DFT results

At the harmonic transition-state theory on r²SCAN+rVV10//rev-vdW-DF2 level, the SiH3SiHSiH3–H bond-breaking step Si3H8* → SiH3SiHSiH3* + H* on Si-terminated t-WSi2(112) with 9.6 CO nm⁻² preadsorbed (1.24 nm² surface supercell) (remark: the same calculation in rev-vdW-DF2 missed its lab check on clean surfaces' barriers; the layer has a lower arrangement that the search missed; the surface itself rearranges; counts from the reactant's rearranged layer; the top may be too high, as its layer is in a higher form than the reactant's; the search may have missed a lower arrangement of the layer; may include a further rebuilding of the surface; the layer is metastable) shows a log10 of the reaction probability per collision from the gas (300 °C, if the layer doesn't block it) of -23.5. According to harmonic transition-state theory on optB88-vdW//rev-vdW-DF2, the reaction MoHCp(CO)3* → MoHCp(CO)2* + CO* on Mo(110) precovered with 11.4 H per nm² (1.75 nm² surface supercell) (remark: the same calculation in rev-vdW-DF2 missed its lab check on clean surfaces' barriers; the saddle has no imaginary mode on a rigid slab; DFT didn't follow the whole path; the saddle is mainly another motion than the bond's breaking; may be too fast, as any rise to the separated fragments isn't counted) has a log10 of the reaction probability per collision from the gas (300 °C, if the layer doesn't block it) of 0.0. At the harmonic transition-state theory on optB88-vdW//rev-vdW-DF2 level, the reaction Co(iPr-amd)2* → Co(CH3CH(CH3)NC(CH2)NCH(CH3)CH3)(iPr-amd)* + H* on Si-terminated CoSi2(111) precovered with 4.0 I per nm² (1.49 nm² cell, iPr-amd: N,N'-diisopropylacetamidinate) (remark: the same calculation in rev-vdW-DF2 missed its lab check on clean surfaces' barriers; any barrier to entering the layer is left out; may be too fast, as any rise to the separated fragments isn't counted) shows a log10 of the reaction probability per collision from the gas (300 °C, if the layer doesn't block it) of -4.8. According to harmonic transition-state theory on rev-vdW-DF2, Si3H8* → SiH3SiH2* + SiH3* on C54-TiSi2(111) (Si-terminated) with 5.9 I/nm² preadsorbed (1.36 nm² surface supercell) (remark: this method missed its lab check on clean surfaces' barriers; the layer has a lower arrangement that the search missed; the layer rearranges into a higher form than its reference, and a lower one may exist) has a log10 of the reaction probability per collision from the gas (300 °C, if the layer doesn't block it) of -12.7. At the harmonic transition-state theory on r²SCAN+rVV10//rev-vdW-DF2 level, the reaction AlH3(N(CH3)3)* → AlH2(N(CH3)3)* + H* on Al-terminated γ-TiAl(110) precovered with 6.6 I per nm² (1.37 nm² surface supercell) (remark: the same calculation in rev-vdW-DF2 missed its lab check on clean surfaces' barriers; the surface itself rearranges; the layer rearranges into a higher form than its reference, and a lower one may exist; may include a further rebuilding of the surface; any barrier to entering the layer is left out; no saddle was found on the path; the slab's lower magnetic state isn't used; may be too fast, as any rise to the separated fragments isn't counted) shows a log10 of the reaction probability per collision from the gas (300 °C, if the layer doesn't block it) of 0.0. At the harmonic transition-state theory on r²SCAN+rVV10//rev-vdW-DF2 level, the reaction HCOOH* → COOH* + H* on Ru(0001) precovered with 9.8 O per nm² (1.02 nm² cell) (remark: the same calculation in rev-vdW-DF2 missed its lab check on clean surfaces' barriers; the barrier may be too high, as the path starts above the reactants' lowest state; any barrier to entering the layer is left out) shows a log10 of the reaction probability per collision from the gas (300 °C, if the layer doesn't block it) of -3.1. According to harmonic transition-state theory on rev-vdW-DF2, the reaction Mo((CH3)3CN)2(N(CH3)2)2* → Mo((CH3)3CN)2(CH3NCH2)(N(CH3)2)* + H* on Si-terminated tetragonal MoSi2(112) precovered with 1.8 (CH3)3CN per nm² (1.65 nm² surface supercell) (remark: this method missed its lab check on clean surfaces' barriers; the barrier may be far too high, as the path may not begin at the reactant's lowest pose; the surface itself rearranges; only an estimate, as no saddle converged; may be too fast, as any rise to the separated fragments isn't counted) has a log10 of the reaction probability per collision from the gas (300 °C, if the layer doesn't block it) of -6.3. According to harmonic transition-state theory on rev-vdW-DF2, the reaction Rh(EtCp)(cod)* → Rh(cyclo[C(CHCH3)CHCHCHCH])(cod)* + H* on Rh(211) precovered with 1.1 (EtCp) per nm² (1.78 nm² cell, cod: 1,5-cyclooctadiene) (remark: this method missed its lab check on clean surfaces' barriers; may be too fast, as any rise to the separated fragments isn't counted) has a log10 of the reaction probability per collision from the gas (300 °C, if the layer doesn't block it) of 0.0. At the harmonic transition-state theory on r²SCAN+rVV10//rev-vdW-DF2 level, the reaction Pt(CH3)3(Cp)* → Pt(cyclo[CCHCHCHCH])(CH3)3* + H* on Si-terminated PtSi(011) (axes b < a < c) precovered with 5.7 I per nm² (1.58 nm² surface supercell) (remark: the same calculation in rev-vdW-DF2 missed its lab check on clean surfaces' barriers; the layer rearranges into a higher form than its reference, and a lower one may exist; may be too fast, as any rise to the separated fragments isn't counted) shows a log10 of the reaction probability per collision from the gas (300 °C, if the layer doesn't block it) of -18.5. At the harmonic transition-state theory on optB88-vdW//rev-vdW-DF2 level, the conversion of adsorbed CH3CH2OH to adsorbed CH3CH2O plus adsorbed hydrogen on Ir(111) covered beforehand by 1.9 hfac per nm² (1.61 nm² cell, hfac: hexafluoroacetylacetonate) (remark: the same calculation in rev-vdW-DF2 missed its lab check on clean surfaces' barriers; any barrier to entering the layer is left out) shows a log10 of the reaction probability per collision from the gas (300 °C, if the layer doesn't block it) of -1.7. According to harmonic transition-state theory on rev-vdW-DF2, the reaction HCl* → Cl* + H* on Ni-terminated δ-Ni2Si(100) (axes b < a < c) precovered with 5.7 Cl per nm² (1.05 nm² cell) (remark: this method missed its lab check on clean surfaces' barriers; any barrier to entering the layer is left out) has a log10 of the reaction probability per collision from the gas (300 °C, if the layer doesn't block it) of 0.0. At the harmonic transition-state theory on RPBE//rev-vdW-DF2 level, the reaction AlCl3* → AlCl2* + Cl* on Al/Co-terminated CoAl(110) precovered with 6.6 CO per nm² (0.91 nm² cell) (remark: the saddle has no imaginary mode on a rigid slab; the layer rearranges into a higher form than its reference, and a lower one may exist; may be too fast, as any rise to the separated fragments isn't counted) shows a log10 of the reaction probability per collision from the gas (300 °C, if the layer doesn't block it) of -18.9.